First-principles data

TiSn2O4 (#135), uniaxial [110] strain of +3%, laterally clamped / r2SCAN meta-GGA / hole effective mass (harmonic mean over directions) 0.934 m0 / strain energy 4.802 meV atom⁻¹ / stress along the uniaxial loading direction (positive for tension) 3.607 GPa
VNbHf2O8F2 (#8), at 4 GPa / r2SCAN meta-GGA (remark: doubtful) / hole effective mass (harmonic mean over directions) 6.060 m0
La2NiZnO6 (R-3) / r2SCAN meta-GGA (remark: doubtful) / hole effective mass (harmonic mean over directions) 1.157 m0
C12H14N4O2 (#14), at 1.5 GPa / rVV10 (remark: doubtful) / hole effective mass (harmonic mean over directions) 6.364 m0
SnSi4O9 (#5), at 3 GPa / r2SCAN meta-GGA (remark: doubtful) / hole effective mass (harmonic mean over directions) 2.719 m0
magnesium aluminate spinel (#227), (110) in-plane biaxial strain of -1.5%, no out-of-plane cell relaxation / r2SCAN meta-GGA / hole effective mass (harmonic mean over directions) 2.076 m0 / strain energy 7.148 meV atom⁻¹ / direction-averaged in-plane stress σ_ip (positive for tension) -7.904 GPa
BeCdPb2S4 (#156) / r2SCAN meta-GGA / hole effective mass (harmonic mean over directions) 1.256 m0
Pb2SeBr2 (#166), -3.6% uniaxial deformation along [1-100] / r2SCAN+rVV10 / hole effective mass (harmonic mean over directions) 0.511 m0 / strain energy 4.501 meV atom⁻¹ / stress along the uniaxial loading direction (positive for tension) -1.163 GPa
HfPbSe3 (#221) / MS2 (remark: doubtful: the gap is so narrow that the bands may be inverted) / hole effective mass (harmonic mean over directions) 0.621 m0
Ge4STe3 (R3m) / DFT (PBEsol) (remark: doubtful: the gap is so narrow that the bands may be inverted) / hole effective mass (harmonic mean over directions) 0.082 m0
WSc6O12 (#148), at 1.5 GPa / DFT (PBEsol) / hole effective mass (harmonic mean over directions) 1.112 m0
AlGaCu2S4 (#82) / WC / hole effective mass (harmonic mean over directions) 0.549 m0
fluorite calcium fluoride, biaxially strained by +3% in the (110) plane / DFT-LDA / hole effective mass (harmonic mean over directions) 1.861 m0 / strain energy 11.30 meV atom⁻¹ / direction-averaged in-plane stress σ_ip (positive for tension) 4.499 GPa
C3H9ClGe (#11), at 4 GPa / DFT-LDA / hole effective mass (harmonic mean over directions) 1.365 m0
NaKPH (#156), uniaxial [11-20] strain of +3%, laterally clamped / AM05 / hole effective mass (harmonic mean over directions) 1.145 m0 / strain energy 2.799 meV atom⁻¹ / stress along the uniaxial loading direction (positive for tension) 1.192 GPa
VTlF8 (#38) / DFT (PBEsol) (remark: doubtful) / hole effective mass (harmonic mean over directions) 0.882 m0
InK2Br4Cl (#107) / MVS (remark: doubtful) / hole effective mass (harmonic mean over directions) 1.807 m0
SrBi2S4 (R-3m) / r2SCAN+D4 / hole effective mass (harmonic mean over directions) 0.914 m0
Al4B3Sb7 (#44) / r2SCAN meta-GGA / hole effective mass (harmonic mean over directions) 0.151 m0 / polycrystalline shear modulus in the Voigt-Reuss-Hill approximation 45.39 GPa / Young's modulus (Voigt–Reuss–Hill average) 111.7 GPa / Poisson's ratio (Voigt–Reuss–Hill average) 0.231 / H_V (empirical estimate) 6.855 GPa
RbCdCl2Br (P4/mmm), -1% uniaxial strain along [001] / DFT (PBEsol) / hole effective mass (harmonic mean over directions) 0.483 m0 / strain energy 0.610 meV atom⁻¹ / stress along the uniaxial loading direction (positive for tension) -0.552 GPa
In5ScB2N8 (#156) / LAK / hole effective mass (harmonic mean over directions) 0.410 m0
C8H10ClNO (#2) / DFT-LDA (remark: doubtful) / hole effective mass (harmonic mean over directions) 3.060 m0
Ba2Ni3O8 (C2/m) / r2SCAN meta-GGA (remark: doubtful) / hole effective mass (harmonic mean over directions) 3.776 m0
CdNaI3 (#148), biaxially strained by +2% in the (0001) plane / DFT (PBEsol) / hole effective mass (harmonic mean over directions) 1.330 m0 / strain energy 2.478 meV atom⁻¹ / direction-averaged in-plane stress σ_ip (positive for tension) 0.613 GPa